Computed values

| formula | space group | system | method | average volume per atom [A^3/atom] |
|---|---|---|---|---|
| orthorhombic Ba2SrTi3O9 | Cmmm | +1% biaxial strain in the (001) plane | MACE-MPA-0 (machine-learned potential) | 13.0 |
| monoclinic TiRuIr2Si8 | P2/m | at 4 GPa | r2SCAN | 15.1 |